## ordered Ga₀.₄Al₀.₆As₀.₂Sb₀.₈ (No. 160)
DFT-PBEsol results
elastic stiffness coefficient c33: 110.6 GPa
elastic stiffness coefficient c44: 27.40 GPa

## ordered In₀.₂₅Ga₀.₇₅Te (No. 97)
DFT-PBE results
average volume per atom: 29.6 Å^3/atom

## TaZrCN (No. 156)
DFT-PBEsol results
average volume per atom: 11.7 Å^3/atom

## K8SeS3 (Pm-3m)
DFT-r2SCAN results
bulk modulus B_0: 20 GPa

## Cu (Fm-3m)
WC results
density of states within about 0.4 eV of the Fermi energy: 0.328 states/eV per atom
intraband plasma frequency ω_p (isotropic average): 8.874 eV
directionally averaged resistivity–mean free path product: 6.751 10⁻¹⁶ Ω m²
experiment: plasma energy = 8.76 eV (Drude fit to optical data)

## B2 CoFe (110), 12.1 Å slab
DFT-PBE results
surface energy: 2.30 J/m^2

## rock-salt tin monotelluride (110) (No. 225), 4.5 Å slab
MS2 results
calculated energy band gap: 0.67 eV
experiment: bulk SnTe (NaCl type, Fm-3m): band gap = 0.3 eV

## hafnium tantalum carbide HfTaC₂ (No. 8)
DFT-PBE results
density of states within about 0.4 eV of the Fermi energy: 0.256 states/eV per atom

## TiTaC2 (P4/mmm), (110) surface, 13.3 Å film
DFT-PBE results
mean nearest-neighbour distance: 2.156 Å
extent of the slab's atomic coordinates along the surface normal: 11.14 Å
shortest interatomic contact: 2.073 Å

## yttrium scandium nitride Y₂Sc₃N₅ (No. 12), point defect Y_Sc⁰ (site 2 of 2), 30-atom simulation cell, with respect to the elemental phases
DFT-PBE results
remark: doubtful: it includes the strain energy of another functional's geometry
energy of formation: 0.69 eV

## NaAgLi₂H₈N₄ (No. 5)
revPBE results
average electron effective mass: 0.58 m0

## MgZnO2, (110) film, about 8 Å thick ({100} on the underlying cubic axes)
DFT-PBE results
E_vac − E_CBM: 3.18 eV